Simulation summary

hexagonal LuAP (LuAlO3) (P6_3cm), temperature: 300; Boltzmann equation in PET-MAD, on a structure that the potential relaxed and DFT didn't; coherence fraction κ_C/κ_L at 300 K (MLIP, BTE): 5.37 %; 4ph share of the total scattering rate of heat-carrying phonons at 300 K (phonon BTE with an ML potential): 4.4 %; phonon MFP at 50% of cumulative κ_L at 300 K from the Boltzmann transport equation with an MLIP: 62.1 nm; 300 K lattice thermal conductivity (LTC) along a from the Peierls–Boltzmann equation using a machine-learned potential: 12.13 W m⁻¹ K⁻¹; lattice thermal conductivity along the b axis at 300 K from the Boltzmann transport equation with a machine-learning potential: 12.13 W m⁻¹ K⁻¹; lattice thermal conductivity κ_L in the c direction at 300 K from the phonon BTE with a machine learning interatomic potential: 15.56 W m⁻¹ K⁻¹; vs measured: LuAlO3 (perovskite, Pnma): thermal conductivity 11 W/(m K) (298 K, undoped, average of literature values)
monoclinic Te5S (C2), temperature: 300, bands: hse06, carriers: electrons, doping: 19; r2SCAN's bands fitted to HSE06's (with spin-orbit coupling); HSE06 band gap of the underlying bands, including spin–orbit coupling: 0.81 eV
hexagonal indium monosulfide (InS) (P6_3/mmc); r2SCAN+rVV10 with independent particles and HSE06's gap, at long wavelengths; independent-particle birefringence Δn in the long-wavelength limit: 0.128; static refractive index in the independent-particle approximation: 2.58
tetragonal SnGe4Si3 (I-42m); r2SCAN meta-GGA; net spin moment: 0.0 μ_B/atom
trigonal Cu2H (P-3m1); r2SCAN meta-GGA; minimum ħω_p over polarizations: 6.10 eV; ratio of the second-largest to the largest principal plasma energy: 0.74; solar absorptivity of a planar surface: 38 %; visible light transmission (VLT) at 10 nm film thickness: 26 %; plasmonic figure of merit −ε′/ε″ at 633 nm: 0.00; R at 633 nm: 58 %
hexagonal Na2TaNbO4 (P-6m2), temperature: 300; Boltzmann equation in r2SCAN; BTE-calculated mean phonon thermal conductivity κ_ph at 300 K using the r²SCAN functional: 31.17 W m⁻¹ K⁻¹; smallest principal value of the lattice thermal conductivity tensor at 300 K calculated with the r²SCAN functional: 3.93 W m⁻¹ K⁻¹; κ_L,max/κ_L,min (r2SCAN, 300 K): 11.4; mean phonon Γ/ω (r2SCAN, 300 K): 0.9 %; relative coherence contribution to the lattice thermal conductivity at 300 K (BTE, r2SCAN): 0.00 %
orthorhombic Cu2SiS3 (Imm2); r2SCAN meta-GGA; modulus of elasticity in shear: 38 GPa; elastic modulus: 101 GPa
rhombohedral CuSn2SbTe4 (R3m); a learned potential, harmonic, on a structure that the potential relaxed and DFT didn't; minimum optical mode frequency at Γ from a machine-learning force field (MLFF, imaginary modes negative): 25 cm⁻¹; ML-potential frequency of the top Gamma-point phonon excluding the LO shift: 169 cm⁻¹; MLIP-predicted frequency of the softest cell-doubling mode (negative for an unstable mode): 5 cm⁻¹; MLIP minimum phonon frequency ω_min (negative if imaginary, otherwise 0): 0 cm⁻¹; highest phonon frequency from a machine-learned interatomic potential: 170 cm⁻¹; average vibrational frequency calculated with a machine-learned force field: 89 cm⁻¹